Calculated properties

[MACE-MPA-0 (machine-learned potential)] YMn2C2 (space group I4/mmm): shear modulus (Hill average) = 60.73 GPa, Young's modulus (Hill average) = 161.5 GPa, elastic constant C11 = 204.3 GPa, elastic constant C12 = 100.2 GPa, elastic constant C13 = 138.0 GPa, elastic constant C33 = 324.6 GPa
[HLE17] Sn3HfS3Se5 (space group P3m1), -1% isotropic strain within the (0001) plane: median energy of the optical transitions = 4.717 eV
[MACE-MPA-0 (machine-learned potential)] Ir2Si (space group Fm-3m) (remark: without LO-TO splitting): highest zone-center phonon frequency = 321 cm-1
[r2SCAN+D3(BJ)] MgSn3O4 (space group I4mm): mean electron effective mass = 0.46 m_e
[HSE06] Mg7Pb (space group P-6m2): formation energy = -0.04 eV/atom
[HSE06+D3(BJ)] LuInS3 (space group Cmc2_1): calculated band gap = 2.95 eV
[r²SCAN] cesium hexabromotantalate(V) (space group R-3): volume = 38.8 Å³/atom
[DD-r2SCANH] theta-alumina, [100]–[010] shear strain: +2.25%: calculated smallest direct gap = 8.757 eV; vs lab value: unstrained Al2O3 (α, R-3c): band gap = 8.8 eV (direct)